DFT results

compound & space group & case & theory & remark & result \\
\hline
low-cristobalite SiO$_{2}$(101) (single-silanol coverage: 4.9 nm⁻²) & - & band of the Si-O stretch of O bonded to Hf and Si (mixed with the Hf-O stretch of O bonded to Hf and Si; one mode per cell) at the reacting site after the step Hf-O-H* + ZnEt2 → Hf-O-ZnEt* + C2H6 (earlier: HfCl4 binds at O-H and loses Cl as HCl, then H2O replaces the grafted group's Cl with OH, releasing HCl (three times)), cell area 1.6 nm² & DFT-PBEsol & such values missed their lab check in r2SCAN+rVV10; another conformer than in r2SCAN+rVV10; the product may have lower forms & harmonic normal-mode frequency 1015 cm^-1 \\
zinc-blende indium phosphide & F$\bar{4}$3m & Be-O pair ($\mathrm{Be_{In}}$–$\mathrm{O_{P}}$), charge 0, C3v symmetry, local vibrational mode: the 2nd highest of 8, 2-fold degenerate & RPBE at r2SCAN's lattice & - & harmonic frequency calculated in the 64-atom host supercell with one k-point 399 cm^-1 \\
adsorbate-free Ru(0001) & - & gain peak (mostly the C-H stretch of CH3 bonded to N; the highest in wavenumber of 3 such) in the infrared difference spectrum (after less before, reacting groups only, field normal to the surface, 20 cm-1 line width) of the step SiMe3* → SiMe2* + Me* (earlier: SiMe3(NMe2) dissociates at its bond to NMe2), cell area 1.0 nm² & r2SCAN+rVV10 & such values missed their lab check in r2SCAN+rVV10; the product may have lower forms & harmonic normal-mode frequency 2985 cm^-1 \\
zinc-blende SiGe & - & B-O pair ($\mathrm{B_{Ge}}$–$\mathrm{O_{i}}$), an ordered alloy, charge -1, Cs symmetry, local vibrational mode: the 2nd highest of 11 & PBEsol at r2SCAN's lattice & - & harmonic frequency calculated in the 64-atom host supercell with one k-point 750 cm^-1 \\
β-Si$_{3}$N$_{4}$(0001) surface terminated with 6.0 NH$_{2}$ and 6.0 NH per nm² & - & band of the symmetric N-H stretch of weakly hydrogen-bonded NH2 bonded to Hf and Si (the higher in wavenumber of 2 such; one mode per cell) at the reacting site after the step N-HfCl2(NH2)* + NH3 → N-HfCl(NH2)2* + HCl (earlier: HfCl4 binds at N-H and loses Cl as HCl, then NH3 replaces the grafted group's Cl with NH2, releasing HCl), cell area 1.5 nm² & rev-vdW-DF2 & such values missed their lab check in r2SCAN+rVV10; the product may have lower forms & harmonic normal-mode frequency 3392 cm^-1 \\
(110)-oriented silicon with hydrogen surface termination outside the reaction site & - & band of the bend of SiH bonded to three Si (4 modes per cell) beside the reacting site before the step Ga(CH3)3(g) → Ga(CH3)2* + CH3* (at two bonded surface atoms (bare Si and bare Si)), cell area 1.3 nm² & rev-vdW-DF2 & - & intensity-weighted average harmonic wavenumber 607 cm^-1 \\
amorphous InGaZnO4 with 6.9 OH per nm² & - & band of the bend of OH bonded to Ga (the lower in wavenumber of 2 such; one mode per cell) at the reacting site before the step O-HfCl3* + H2O → O-HfCl2(OH)* + HCl (earlier: HfCl4 binds at O-H and loses Cl as HCl), 1.2 nm² cell & r2SCAN+rVV10 & such values missed their lab check in r2SCAN+rVV10; one small patch, and a learned potential made the glass; other bonds also changed, which the equation doesn't show & harmonic normal-mode frequency 841 cm^-1; harmonic frequency of the deuterated isotopologue (D replacing H) 607 cm^-1 \\
2H-tungsten diselenide & - & N-on-Se substitution ($\mathrm{N_{Se}}$), 2H polytype, at the measured lattice, charge 0, C3v symmetry, local vibrational mode: the 3rd highest of 3, mostly of atoms other than the defect's N, in a phonon gap & DFT-PBEsol & its lab check passed, but had no case like this & mode frequency (harmonic) 158 cm^-1 \\